Calculated properties

## CdCsAsSe3 (space group P21/c, No. 14), Ba-on-Cs substitution (Ba_Cs), defect formation energy minimized over growth conditions
r2SCAN+rVV10 with HSE06 band edges results
ΔHf (EF = E_VBM + Eg/2): 1.30 eV

## MoSeS (molybdenum sulfide selenide) (space group R3m, No. 160)
r2SCAN+rVV10 results
layer strain upon isolation from the bulk: 0.0 %
bulk interlayer spacing: 6.34 Å
minimum interlayer atom–atom distance: 3.64 Å

## W2Bi2O9 (space group Pbcn, No. 60), W vacancy defect (Vac_W)
r2SCAN with HSE06 band edges results
number of singly occupied orbitals in the +2 charge state: 0.00
number of singly occupied orbitals in the +1 charge state: 1
number of singly occupied orbitals in the 0 charge state: 0.00
number of singly occupied orbitals in the -1 charge state: 1
number of singly occupied orbitals in the -2 charge state: 0.00
number of singly occupied orbitals in the -3 charge state: 1

## rhombohedral La2NiMnO6 (space group R-3), (11-20) surface, ending in O over O and O, from the bulk band edges
DFT-HSE06 results
electron affinity χ: 3.85 eV

## YAg2In (space group Fm-3m), (111) surface, ending in half a plane of Ag over In
DFT-r2SCAN results
E_vac − EF: 4.12 eV

## TaCrAlC (space group P63/mmc, No. 194), random-alloy phase
DFT-r2SCAN results
V/N: 13.1 A^3/atom

## CrScC2 (space group P63/mmc, No. 194), (10-12) slab, outermost layer C, subsurface Cr
DFT-r2SCAN results
Δz of surface C (positive away from the slab center): -0.29 Å

## HfCuSi (space group Pnma), (100) surface, ending in Cu over Si
DFT-r2SCAN results
E_vac − EF: 4.72 eV

## HgMgS2 (space group Cm, No. 8), (010) slab, outermost layer HgMgS2, subsurface HgMgS2, from the bulk band edges
DFT-HSE06 results
ionization energy: 6.41 eV

## Ba3CaSn2 (space group Ibam), neutral Sn vacancy, Sn-rich
DFT-r2SCAN results
unrelaxed formation energy E_f: 3.02 eV

## InGeTe (space group R-3m, No. 166)
r2SCAN+rVV10 results
formation energy per atom: -0.25 eV/atom

## AgCuIn2Te4 (space group I-4), (101) surface, ending in Te over In and Te, from the bulk band edges
DFT-HSE06 results
electron affinity χ: 4.38 eV

## GeP2 (germanium diphosphide) (space group Pbam, No. 55), C-on-P substitution (C_P), Wyckoff position 4h (0.05, 0.9, 0.5), at the chemical potential limit most favourable to the defect
r2SCAN+rVV10 with HSE06 band edges results
ΔHf (EF = E_VBM + Eg/2): 2.35 eV

## Sb4P6Se18 (space group P21/c, No. 14), P vacancy defect (Vac_P), 4e site at (0.25, 0.65, 0.69), most favorable growth conditions for the defect
r2SCAN+rVV10 with HSE06 band edges results
formation energy in the +1 charge state with the Fermi level at the valence band maximum: 0.07 eV
formation energy in the 0 charge state with the Fermi level at the valence band maximum: 1.37 eV
formation energy in the -1 charge state with the Fermi level at the valence band maximum: 2.23 eV

## ZnIr3Ca3 (space group Cmcm, No. 63), (001) slab, outermost layer half a layer of Zn, subsurface Ir
DFT-r2SCAN results
azimuthally averaged tensile surface stress: 1.1 N/m

## InGaZnO4 (IGZO) (space group P2/m, No. 10), pair made of a Zn vacancy defect and an Al-on-Ga substitution (Vac_Zn–Al_Ga), atomically ordered alloy
PBE0 results
remark: Al_Ga–v_Zn can rearrange into a lower defect
pairing energy for Al_Ga^0 + Vac_Zn^2- → (Al_Ga–Vac_Zn)^2- (energy cost of separating the pair): 0.06 eV